Simulation summary

Ca3SnSe4 [P4/mmm, no. 123] by TASK → theoretical smallest valence-to-conduction band gap at the same k-point 0.959 eV
Si3CO8 [P1, no. 1] by GGA-PBEsol → effective mass of electrons 0.60 m₀
W2MoSi6 [Fmmm, no. 69] by HISS → theoretical band gap 0.00 eV
Ba2Zn3 [C2/m, no. 12] by r²SCAN → density of states N(E) averaged over approximately EF ± 0.4 eV 0.661 states/eV per atom
HfTi2Ir9 [P-3m1, no. 164] by r²SCAN → heat of formation -0.82 eV per atom
CsK2AsO4 [I-42m], at 2.5 GPa by r²SCAN → a 6.313 angstrom, unit cell dimension c 7.598 angstrom, theoretical density 3.838 g/cm3, mean nearest-neighbour distance 2.098 angstrom, volumetric strain -5.982 %
HfZrIn [P4/nmm, no. 129], under biaxial strain of -2.4% in the (110) plane by r²SCAN (remark: without LO-TO splitting) → ω_max(Γ) 206 cm^-1
YClBr2 [C2/m, no. 12] by DD-r²SCANH → theoretical smallest valence-to-conduction band gap at the same k-point 7.004 eV